First-principles data

We ran r²SCAN on a (100) film of Ta2WB2 (about 12 Å thick (on the ordered crystal's own axes), with Ti for the outermost Ta) and found that its E$_{vac}$ − E$_F$ is 4.0 eV.
When La3Rh2In3 (C2/m) is calculated with HSE, the calculated bandgap is 0.0 eV.
When the KHBr$_2$ (100) surface (No. 140) (t$_{film}$ = 3.6 Å) is calculated with GGA-PBEsol, the conduction band minimum below the vacuum level is 2.0 eV.
We ran GGA-PBEsol on AlRe$_2$ (No. 139) (remark: doubtful: it relaxed to a cell whose proportions differ from the given one's by over 8%) and found that its volume is 14 A^3/atom.
When substitutional niobium on the zirconium site in Zr$_4$Sc (No. 12) (1/24 substitution) is calculated with r²SCAN, the electronic density of states near the Fermi level (within about 0.4 eV) is 1.378 states/eV per atom.
When a neutral vacant nickel site (site 1 of 4) in Al$_6$CuNi$_4$Rh (No. 38) (24-atom supercell) is calculated with HSE, the electronic density of states near the Fermi level (within about 0.4 eV) is 0.296 states/eV per atom.
We ran r²SCAN+D3(BJ)-ATM on Mg2Pt2ZnIn (P-4m2) and found that its calculated bandgap is 0.0 eV.
When a neutral bismuth interstitial in Bi$_4$Ba$_3$O$_{12}$ (No. 204) (relative to the pure elements, supercell of 38 atoms) is calculated with SevenNet-l3i5 (machine-learned potential), the formation enthalpy is -3.3 eV.